First-principles data

Crystal & Symmetry & Method & Result & experimental value \\
\hline
cubic RbBaIrH$_{6}$ & F$\bar{4}$3m, No. 216 & r2SCAN & net magnetic moment μ 0.00 μ_B/atom & - \\
L12 MnNi$_{3}$ & Pm$\bar{3}$m, No. 221 & r2SCAN & density 8.59 g/cm3; cohesion energy 4.50 eV/atom; DOS at E$_{F}$ 0.44 per eV per atom & - \\
Kurrol's salt (sodium metaphosphate) & P2$_{1}$/c, No. 14 & r2SCAN & ΔH$_{f}$ -2.40 eV/atom & NaPO3 (phase not stated): formation enthalpy = -288.6 kcal/mol (298 K) \\
NbMoO4 & Cmmm & r2SCAN+U & ΔH$_{f}$ -2.58 eV/atom & - \\